First-principles data

Ti7VSi8 [Pmmm, No. 47], Ta-on-Ti substitution (Ta_Ti) (site 5 of 5), substitution level 1/14 by vdW-DF-cx (remark: doubtful: it includes the strain energy of another functional's geometry) -> ΔE_sub 0.69 eV
SnGe3Si [Cm, No. 8], N-on-Ge substitution (N_Ge) (site 1 of 6), substitution level 1/18 by SevenNet-l3i5 (machine-learned potential) -> ΔE_sub 0.77 eV
fluorite-type platinum dialuminide [Fm-3m, No. 225], Li-on-Al substitution (Li_Al), substitution level 1/16 by GGA-PBEsol (remark: doubtful) -> ΔE_sub 0.92 eV
YSc2Pt9 [P4/mmm, No. 123], Mn-on-Sc substitution (Mn_Sc), substitution level 1/4 by r2SCAN+rVV10 -> ΔE_sub 2.65 eV
rhombohedral bismuth [R-3m, No. 166], substitutional As impurity (As_Bi), substitution level 1/32 by PET-OMat-S (machine-learned potential) -> ΔE_sub 0.04 eV
CaTi3Bi4 [Fmmm, No. 69], Ta-on-Ti substitution (Ta_Ti) (site 2 of 2), substitution level 1/12 by HSE -> ΔE_sub 0.88 eV
Ca3PdAl3Ge2 [P31m, No. 157], Si-on-Ge substitution (Si_Ge), substitution level 1/6 by vdW-DF-cx (remark: doubtful: it includes the strain energy of another functional's geometry) -> ΔE_sub 0.32 eV
Ba2PdAg3Sb4 [P-4m2, No. 115], Cu-on-Ag substitution (Cu_Ag) (4-fold site), substitution level 1/12 by SevenNet-l3i5 (machine-learned potential) -> ΔE_sub 0.01 eV